mercury tungsten oxide (Hg3WO6) (P-1) was studied in r2SCAN+rVV10, where its shear modulus G equals 16 GPa and its modulus of elasticity in tension equals 45 GPa.
Within DFT-r2SCAN, chromium oxide (Cr8O21) (P-1) is found to have a shear modulus G of 17 GPa and a modulus of elasticity in tension of 44 GPa.
Within DFT-r2SCAN, Hf4C3Sb (P63/mmc) is found to have a shear modulus G of 114 GPa and a modulus of elasticity in tension of 284 GPa.
Within DFT-r2SCAN, scandium zirconium cobalt silicide (ScZrCoSi2) (C2/m) is found to have a shear modulus G of 98 GPa and a modulus of elasticity in tension of 239 GPa.
chiolite-type Na5Cr3F14 was studied in r2SCAN+U, where its shear modulus G equals 29 GPa and its modulus of elasticity in tension equals 71 GPa.
Mg2Mn3O8 (P63mc) was studied in r2SCAN+U, where its shear modulus G equals 74 GPa and its modulus of elasticity in tension equals 192 GPa.
MgHgSeS (P3m1) was studied in r2SCAN+rVV10, where its shear modulus G equals 15 GPa and its modulus of elasticity in tension equals 42 GPa.
Within r2SCAN+U+rVV10, Cr2F5 (C2/c) is found to have a shear modulus G of 34 GPa and a modulus of elasticity in tension of 84 GPa.